Simulation summary

[r²SCAN+rVV10] α-cristobalite SiO2(101) with 4.9 single silanols per nm², band of the bend of OH bonded to Si (mixed with the Si-O stretch of OH bonded to Si; motion of the slab's own bonds; the lower in wavenumber of 2 such; one mode per cell) at the reacting site after the step O-H* + Hf(MeCp)2Me(OMe) → O-Hf(MeCp)Me(OMe)* + MeCpH, 1.6 nm² cell (remark: not checked against measurements; the product may have lower forms): infrared intensity I⊥ (per cell, field perpendicular to the surface plane) = 2.3 km/mol